[r²SCAN] Ta2SnC (P63/mmc), (0001) surface: γ_surf = 1.49 J m-2
[r²SCAN] CoSc3Si2 (#62), (101) facet: γ_surf = 1.24 J m-2
[r2SCAN+rVV10] MgO4Ti2 (#63), (023) facet: γ_surf = 1.47 J m-2
[r²SCAN] AgMg2 (#139), (103) facet: γ_surf = 0.84 J m-2